First-principles data

With DFT (r2SCAN), we obtain for NiCoMo2 [Pmmm, no. 47] an electric field gradient Vzz at Mo of 1.60 ×10²¹ V/m², an asymmetry parameter of the electric field gradient at Mo of 0.76, an abs(CQ) for Mo of 0.850 MHz, a highest Mo NQR frequency of 0.234 MHz, an electric field gradient Vzz at Co of 0.33 ×10²¹ V/m² and an asymmetry parameter of the electric field gradient at Co of 0.11.
With r²SCAN+rVV10, we obtain for Cd2SrSb2 [P-3m1, no. 164] an electric field gradient Vzz at Sr of 0.53 ×10²¹ V/m², an asymmetry parameter of the electric field gradient at Sr of 0.00, an abs(CQ) for Sr of 3.92 MHz, a highest Sr NQR frequency of 0.654 MHz, an electric field gradient Vzz at Cd of 1.28 ×10²¹ V/m² and an asymmetry parameter of the electric field gradient at Cd of 0.00.